{"formula": "amorphous InGaZnO4 of low density (4.75 g/cm³)", "case": "O atom (bonded to 1 In and 2 Ga; 3.82 Å from the defect) at an O vacancy holding one H (charge -1; as H on metal; the missing O was bonded to 2 In and 1 Zn; nearest metals Zn at 1.8 Å, In at 2.3 Å, In at 2.3 Å, Ga at 3.2 Å and Ga at 3.7 Å)", "xc": "HSE06 on r²SCAN geometries", "remark": "such values missed their lab check; a learned potential made the glass; metals trap two of the electrons, and in HSE06 such forms are almost never as stable as charge +1", "C_Q(¹⁷O) [MHz]": 5.71}